## low-density amorphous structure of InGaZnO4 at 5.24 grams per cubic centimetre, In atom (neighbours O at 2.01, 2.06, 2.06 and 2.15 Å; nearest metal Zn at 3.00 Å; 5.1 Å from the defect) at an O vacancy (charge +1; the missing O was bonded to 2 Ga and 2 Zn; nearest metals Ga at 1.7 Å, Ga at 1.9 Å, Zn at 2.5 Å, Zn at 3.3 Å and Zn at 3.7 Å)
HSE06 on r2SCAN geometries results
remark: a learned potential made the glass; this form is never the stable one in HSE06
spin-up minus spin-down s-electron count in the atomic PAW sphere: 0.005 electrons
on-site p spin magnetisation within the PAW radius: 0.005 electrons
spin-up minus spin-down d occupation in the atom's PAW sphere: 0.001 electrons

## amorphous HfO2 with 6.7 OH groups/nm², C atom (in CHO2; bonded to H and 2 O) of reacted HCOOH (split into CHO2 (on Hf) and H (on O)), adsorbed at an areal density of 0.84/nm²
r2SCAN on r2SCAN+rVV10 geometries results
remark: one small patch, and a learned potential made the glass; other products may be lower; less sure, as electrons probably drifted into a level that the hole pulls down
atoms-in-molecules (AIM) charge on C with the core vacancy present and its charge counted: 0.51 e
Bader electron gain ΔN of the adsorbate in response to core ionization (overestimates the transferred charge): 0.29

## the gas-phase dissociative electron attachment e⁻ + CrO2Br → CrO2 + Br⁻
B2GP-PLYP-D3(BJ)//ωB97X-D3(BJ) results
remark: not checked against measurements; spin-contaminated
E_th (thermochemical, 0 K): 0.28 eV

## GaN (P63mc) with Si on 2.78% of the Ga sites (1.2×10²¹ cm⁻³), periodic array of neutral dopants, at the undoped r2SCAN lattice
DFT-r2SCAN results
remark: not checked against measurements
average linear lattice expansion if the cell were free to relax: -0.003 %
c-axis strain ε_c for an unconstrained cell: 0.078 %
strain normal to the c axis if the cell were allowed to relax: -0.043 %
doping-induced linear strain coefficient β (ε = βN): -0.02 Å³
calculated bandgap shift caused solely by the dopants' lattice strain: -0.003 eV

## gas-phase reaction SiH3Me + NH3 → SiH2Me(NH2) + H2
transition-state theory on CCSD(T)//PBE0-D3(BJ) results
remark: not checked against measurements; the barrier from the reactants' complex may be much higher
log10 of the pseudo-first-order rate coefficient (s⁻¹) at 200 °C under 100 Pa of the co-reactant: -16.6
log10 of the pseudo-first-order rate coefficient (s⁻¹) at 300 °C under 100 Pa of the co-reactant: -13.1
log10 of the pseudo-first-order rate coefficient (s⁻¹) at 400 °C under 100 Pa of the co-reactant: -10.6

## gas-phase ion-pair formation e⁻ + GaH3(OMe2) → GaH2(OMe2)⁺ + H⁻ + e⁻
r2SCAN-D4//ωB97X-D3(BJ) results
remark: not checked against measurements
E_th (thermochemical, 0 K): 8.34 eV

## zinc-blende GaSb (F-43m), Mg on Ga's site, charge -1, no free-carrier scattering, 1e20 defects/cm³
r2SCAN + T-matrix and Boltzmann transport results
remark: this method missed its lab check on dopants that give free carriers; the defect's scattering is probably a little low
κ_L at 200 K: 31.4 W/(m K)
κ_L at 400 K: 17.6 W/(m K)
κ_L at 600 K: 11.9 W/(m K)

## amorphous In-Ga-Zn-O (In:Ga:Zn = 3:2:1), O atom (bonded to 2 In, 1 Ga and 1 Zn at 1.94 to 2.18 Å), quenched structure 1, no defects
r2SCAN with semicore states results
remark: such values missed their lab check; a learned potential made the glass
¹⁷O QCC (C_Q): -2.55 MHz